First-principles data

GaInSeTe, free-standing 2D crystal; PBE+D3(BJ); a: 4.054 Å; mean NN distance: 2.648 Å; geometric thickness (center to center of the outermost atoms): 5.203 Å
CdHgO2 [P4/mmm], 1 + 1 superlattice; GGA-PBEsol; theoretical density: 10.58 g/cm^3; mean NN distance: 2.377 Å; a: 3.374 Å; unit-cell parameter c: 4.755 Å; avg. distance from Cd to its 6 NNs: 2.383 Å; avg. distance from Hg to its 6 NNs: 2.383 Å
CHfW [P3m1]; GGA-PBEsol; a: 3.093 Å; unit-cell parameter c: 4.988 Å; theoretical density: 15.04 g/cm^3; mean NN distance: 2.172 Å; avg. distance from Hf to its 3 NNs: 2.235 Å
Al2AsGa2N2P [P1], 2:2 superlattice; revPBE+D3(BJ); N(E) within ~0.4 eV of E_F: 0.107 states/eV per atom
ordered Zr0.5Ti0.5Br, free-standing 2D crystal, bilayer, parallel stacking, Br over Br; LDA (VWN); N(E) within ~0.2 eV of E_F: 0.603 states/eV per atom
S2Zr, free-standing 2D crystal, bilayer, parallel stacking, S above subsurface S; LDA; theoretical smallest valence-to-conduction band gap at the same k-point: 1.526 eV
BiGeSbTe4, free-standing 2D crystal, parallel bilayer, Te-on-Ge stacking; rev-vdW-DF2 (remark: doubtful); work function φ: 5.37 eV
Mo4TaW [Cmme], 2:2 superlattice; r²SCAN; N(E) within ~0.4 eV of E_F: 0.511 states/eV per atom
AlGa3N2Sb2 [Cm]; r²SCAN; atomic volume: 18.7 Å^3/atom
GaSe, free-standing 2D crystal, bilayer, parallel stacking, Se over Se; r2SCAN+D3(BJ); ionization energy: 5.83 eV
GeO4PbZn2 [P4mm], 2:2 superlattice; LDA; theoretical band gap: 0.85 eV
matlockite-type BaBrF; GGA-PBE; hole effective mass (harmonic mean over directions): 1.086 m_e
HfS2, free-standing 2D crystal, bilayer, 180° twist, S on top of S; HSE06@PBE; theoretical band gap: 1.97 eV
AsGePPb [Cm]; PET-OMat-S (machine-learned potential); Debye characteristic temperature from elastic data: 190.5 K
GeScSbSe4, sheet, two layers, turned 180°, Se over Sb; PBE+D3(BJ) (remark: doubtful); E_vac − E_CBM: 4.86 eV
GeSb2Te4, sheet; rev-vdW-DF2; a: 4.237 Å; mean NN distance: 2.981 Å; geometric thickness (center to center of the outermost atoms): 11.13 Å
Al4As4GaInP2 [Pmm2], 2:2 superlattice; GGA-PBE; hole effective mass (harmonic mean over directions): 0.214 m_e
ordered Sn0.5Ge0.5Se [Cm]; GGA-PBE; atomic volume: 26.0 Å^3/atom
MoSe4Ti [P-6m2]; r2SCAN+D3(BJ); N(E) within ~0.4 eV of E_F: 0.274 states/eV per atom
HfO6Pb2Zr [P4mm], 2:2 superlattice; SevenNet-l3i5 (machine-learned potential); atomic volume: 14.9 Å^3/atom
LiSc [P4/mmm], 1:1 superlattice; LAK; N(E) within ~0.4 eV of E_F: 1.030 states/eV per atom
Sn2SSe3 [P3m1]; GLLB-SC; hole effective mass (harmonic mean over directions): 0.762 m_e
GaTe, free-standing 2D crystal, parallel bilayer, Te-on-Ga stacking; PBE+D3; theoretical band gap: 0.95 eV
Sc2GaN3 [Immm]; GGA-PBEsol (remark: doubtful: it includes the strain energy of another functional's geometry); ΔH_f: -1.39 eV atom⁻¹